WPd5Pt3 (Imm2) was studied in mBEEF (remark: doubtful: it includes the strain energy of another functional's geometry), where its energy of mixing from WPt8 and WPd8 in the I4/mmm structure equals -26.84 meV/atom.